Calculated properties

SevenNet-l3i5 (machine-learned potential) run on Rb2PdF5 (space group P4/mmm), +2.4% biaxial strain in the (100) plane, other dimensions held finished: min. optical phonon freq. at Γ (imag. as negative) = 28.56 cm-1